DFT results

| Formula | System | Method | Remark | Shift of the vacuum level from the unmodified surface, relative to the potential deep in the slab [eV] |
|---|---|---|---|---|
| previously adsorbate-free (110) face of rutile-structure GeO2 in which 2 bromine atoms take the place of each of 5.6 oxygen atoms per nm² | 1.07 nm² slab cell | HSE06//r2SCAN+rVV10 | a rebuilt layer, which a real surface needn't reach; sensitive to the slab's thickness | -0.91 |
| diamond(100)-(2×1), with one H on each dimer atom, after replacing 7.9 H per nm² by F | 1.01 nm² slab cell | rev-vdW-DF2//r2SCAN+rVV10 | r2SCAN+rVV10 missed its lab check on level shifts | 2.27 |
| β-Si3N4(10-10) surface with NH2 and NH densities of 4.5 and 4.5 per nm², after 0.8 HCl per nm² were adsorbed | 1.32 nm² slab cell | RPBE//r2SCAN+rVV10 | - | 0.42 |
| initially clean InP(110) after adsorption of 1.4 N atoms per nm² | 1.47 nm² slab cell | HSE06//r2SCAN+rVV10 | a rebuilt layer, which a real surface needn't reach; r2SCAN+rVV10 missed its lab check on level shifts; this coverage is unstable against its neighbours, or a lower structure was missed | 0.32 |
| fluorinated anatase TiO2 (001) surface (4.7 terminal F/nm²) with 3.1 HF/nm² adsorbed | 1.28 nm² slab cell | r2SCAN+rVV10 | a rebuilt layer, which a real surface needn't reach | -0.62 |
| fluorinated MgO(111), with 13.1 bridging F per nm², after adsorbing 1.1 HF per nm² | 0.92 nm² cell | r2SCAN+rVV10 | - | 0.80 |
| germanium (111) surface, fully chlorine-terminated with one Cl per top Ge atom, after adsorbing 9.6 Cl per nm² | 1.25 nm² slab cell | HSE06//r2SCAN+rVV10 | a rebuilt layer, which a real surface needn't reach; r2SCAN+rVV10 missed its lab check on level shifts | 0.54 |
| initially clean GaAs(110) after adsorption of 3.0 Cl atoms per nm² | 1.35 nm² slab cell | HSE06//r2SCAN+rVV10 | a rebuilt layer, which a real surface needn't reach; r2SCAN+rVV10 missed its lab check on level shifts | 0.90 |
| I/Si(100), coverage 1.7 I nm⁻², adsorbed on the clean p(2×2) buckled-dimer reconstruction | 1.18 nm² slab cell | r2SCAN+rVV10 | this method missed its lab check on level shifts | 0.11 |
| initially bare α-Al2O3(1-102), after replacing 1.6 O per nm² by 2 F each | 1.22 nm² cell | HSE06//r2SCAN+rVV10 | a rebuilt layer, which a real surface needn't reach | 0.67 |
| a rearranged form of fluorinated wurtzite ZnO(10-10), with F, after adsorbing 1.5 HF per nm² | 1.34 nm² cell | HSE06//r2SCAN+rVV10 | a rebuilt layer, which a real surface needn't reach | -0.26 |
| initially bare monoclinic WO3 (001) surface after exchanging 5.5 O nm⁻² for 2 Br apiece | 1.08 nm² slab cell | rev-vdW-DF2//r2SCAN+rVV10 | a rebuilt layer, which a real surface needn't reach | -0.18 |
| pristine rutile SnO2(110) after adsorption of 3.1 HF/nm² | 1.29 nm² slab cell | HSE06//r2SCAN+rVV10 | sensitive to the slab's thickness | 0.15 |
| GaN(10-10), bare before modification, with each of 3.0 N per nm² replaced by 3 F | 0.99 nm² slab cell | r2SCAN+rVV10 | - | 3.26 |
| hydroxylated monoclinic ZrO2(001) surface bearing 7.5 bridging OH/nm², after 3.7 OH/nm² were substituted by F | 1.07 nm² slab cell | HSE06//r2SCAN+rVV10 | - | 0.74 |